| formula | symmetry | system | theory | remark | result |
|---|---|---|---|---|---|
| SnGe2SeTe2 | P3m1, No. 156 | - | DFT (PBE) | - | c33 36.37 GPa; c44 24.54 GPa; ν (Hill average) 0.225; longitudinal sound velocity v_l (polycrystalline) 3.262 km s⁻¹; speed of sound (shear waves, polycrystal) 1.944 km s⁻¹; Debye temperature Θ_D from the average sound velocity 210.7 K |
| SnCuMg | F-43m, No. 216 | point defect Li_{Mg}, 1 in 8 | DFT (PBEsol) | - | density of states within about 0.4 eV of the Fermi energy 0.345 states/eV per atom |
| GaIn3Se3S | Pm, No. 6 | 2D sheet, 1 layer | PBE+D3(BJ) | - | ionization potential 6.02 eV |
| zirconium cobalt hydride | Cmcm, No. 63 | - | PET-OMat-S (machine-learned potential) | - | atomic volume 7.9 Å^3/atom |
| FeNiB2 | I-4m2 | neutral O interstitial, 32-atom cell | DFT (PBEsol) | - | largest displacement of a host atom 0.314 Å |
| PbSi2Ge3 | P3m1 | neutral Ge-on-Pb antisite, 24-atom cell | DFT (PBE) | - | density of states within about 0.4 eV of the Fermi energy 0.144 states/eV per atom |
| MoRuN2 | P63/mmc | - | PET-OMAD-S (machine-learned potential) | - | VRH shear modulus G 103.3 GPa; VRH-averaged elastic modulus E 279.8 GPa; c11 458.5 GPa; c12 235.6 GPa; c13 227.4 GPa; c33 613.0 GPa |
| Ga2In6Se5S3 | P3m1, No. 156 | - | PBE+D3(BJ) | - | formation energy from the elements -0.52 eV/atom |
| InScN2 | C2/m, No. 12 | - | DFT (PBEsol) | - | average bond length from In to its 6 closest atoms 2.306 Å |
| ZrHf3O8 | I-42m, No. 121 | neutral point defect V_{Hf} (site 2 of 2), 24-atom cell, from the pure elements | r2SCAN+rVV10 | doubtful: it includes the strain energy of another functional's geometry | formation enthalpy 18.98 eV |
| Ga6As2PSb3 | P31m | - | DFT (PBE) | - | ρ 5.076 g/cm3; average nearest-neighbour interatomic distance 2.503 Å; lattice parameter a 7.258 Å; unit-cell edge length c 6.916 Å; average bond length from As to its 4 closest atoms 2.551 Å; average bond length from P to its 4 closest atoms 2.449 Å |
| YTeCl | P63mc | - | DFT (PBEsol) | - | formation energy from the elements -1.74 eV/atom |